First-principles data

r2SCAN predicts that a-HfO$_{2}$/a-In$_{3}$GaZn$_{2}$O$_{8}$ interface with a nearby oxygen vacancy (4.4 Å from interface 1 in a-HfO$_{2}$, coordinated by 3 Hf) (remark: one site in one model; shallow levels aren't counted; the defect moves or rebonds away from this site; a lower structure may be missing) has an equilibrium charge state over the entire bandgap of amorphous In$_{3}$GaZn$_{2}$O$_{8}$ of 2 e.
HSE06 predicts that F-decorated O vacancy near the interface of amorphous Al$_{2}$O$_{3}$ on amorphous In$_{3}$GaZn$_{2}$O$_{8}$ (0.4 angstroms inside the Al$_{2}$O$_{3}$ (amorphous) from interface 1) (remark: one site in one model; shallow levels aren't counted) has an equilibrium charge state over the entire bandgap of amorphous In$_{3}$GaZn$_{2}$O$_{8}$ of 1 e.